PBE+D3(BJ) run on CsLaS2 [R-3m], neutral lanthanum-site vacancy, (0001) biaxial strain ε = +2% (indexed on the ordered crystal's axes), 28 atoms per cell finished: total magnetization of the cell = 2.999 Bohr magnetons, highest spin magnetic moment among all atomic sites = 0.381 Bohr magnetons